Calculated properties

| Compound | Space group | System | Method | Remark | Result |
|---|---|---|---|---|---|
| Nb2S3 | C2/m | - | DFT (PBEsol) | - | formation energy per atom -1.23 eV atom⁻¹ |
| TaMo3S4Te4 | Pm | Sb substituting for Te (site 3 of 4), 1 in 8 | r2SCAN+rVV10 | - | N(E) within ~0.4 eV of E_F 0.293 states/eV per atom |
| ordered Sr0.5Ca0.5F(10-10) surface | R-3m | 11.8 Å thick layer | hybrid DFT (HSE06) | - | N(E) within ~0.2 eV of E_F 0.234 states/eV per atom |
| BiIrY | P-62m | - | PET-OMat-S (machine-learned potential) | - | formation energy per atom -0.62 eV atom⁻¹ |
| cubic BaFeO3 | Pm-3m | As substituting for Fe, 1 in 7 | hybrid DFT (HSE06) | - | N(E) within ~0.4 eV of E_F 0.076 states/eV per atom; spin polarisation near the Fermi level 81.76 %; cell spin magnetic moment 25 Bohr magnetons |
| TaIrRhZn | I-4m2 | neutral Ta vacancy, 32-atom cell | DFT (PBEsol) | - | N(E) within ~0.4 eV of E_F 0.409 states/eV per atom |
| Ge3Mg2O8 | P63mc | - | vdW-DF3-opt2 | - | calculated largest gap near E_F 2.570 eV; calculated energy gap between occupied and unoccupied states 2.570 eV |
| AgCoCu3 | I4mm | neutral Cu vacancy (VCu) (next to 4 Ag, 4 Co and 4 Cu), 25-site supercell | DFT (r2SCAN) | doubtful: the cells may be in different spin or electronic states, so their differences needn't come from the stated change | N(E) within ~0.4 eV of E_F 0.419 states/eV per atom; spin polarisation near the Fermi level -35.34 % |
| Al7As3P4 | R3 | substitutional Si impurity at the P site (SiP) (site 2 of 2), 1 of 12 replaced | hybrid DFT (HSE06) | - | calculated largest gap near E_F 1.819 eV; calculated energy gap between occupied and unoccupied states 0.000 eV |
| BaNiCu2 | R-3m | - | BLYP | doubtful: it includes the strain energy of another functional's geometry | formation energy per atom -0.10 eV atom⁻¹ |
| Sr2IrN2 | I4/mmm | - | DFT (PBEsol) | - | lowest optical-branch frequency at the BZ center (negative for an imaginary mode) 108.8 cm^-1 |
| Ba2Au6SiGe | P4mm | - | DFT (r2SCAN) | doubtful: the k-mesh, or the interpolation on it, may be too coarse | unit-cell edge length a 6.600 angstrom; lattice parameter c 5.323 angstrom |